{"compound": "amorphous SiO2 surface with 1.4 free OH/nm²", "system": "etch step (*O)3Si(OH) + HF(g) → (*O)2SiF(OH) + *OH (HF breaking the Si-O back bond, with a neighbouring group of the surface as the proton's relay), at the silicon atom originally bound to oxygen at 1.62, 1.63, 1.65 and 1.66 Å, with the 1.63 Å bond being cleaved, 1.45 nm² slab model", "method": "RPBE//r2SCAN+rVV10", "remark": "not checked against measurements; one patch of a glass that a learned potential made; one site of one small amorphous model; the surface is metastable, as it has a lower form", "ΔE_ads prior to reaction (< 0 when bound) [eV]": -0.06}
{"compound": "Si(100)-(2×1), with one F on each dimer atom", "system": "etch step (*Ge)2(*GeF)SiF + HF(g) → (*Ge)(*GeF)SiF2 + *GeH (HF breaking the Si-Ge back bond; Ge in place of three of the site's Si neighbours), 1.18 nm² cell", "method": "rev-vdW-DF2//r2SCAN+rVV10", "remark": "not checked against measurements", "ΔE_ads prior to reaction (< 0 when bound) [eV]": -0.33, "ΔE_rxn from isolated reactants to product [eV]": -0.57}